First-principles data

| Crystal | Space group | Functional | Remark | Result |
|---|---|---|---|---|
| rhombohedral K3SbTe3 | R3m | r²SCAN | without LO-TO splitting | top zone-centre optical mode 170 1/cm |
| CaFe2Al3 | P4/mmm | SevenNet-0 (machine-learned potential) | - | elastic constant C44 68.54 GPa; ν_VRH 0.299; isotropic aggregate VP 5.985 km s⁻¹; transverse acoustic velocity vT in polycrystalline form 3.206 km s⁻¹; ΘD (elastic) 428.3 K |